First-principles data

Formula & Symmetry & Case & Method & E$_{surf}$ [J/m²] \\
\hline
V$_3$Rh$_2$Pt(110) & P4/mmm & 3.8 Å film & PET-MAD-S 1.6 (machine-learned potential) & 2.6 \\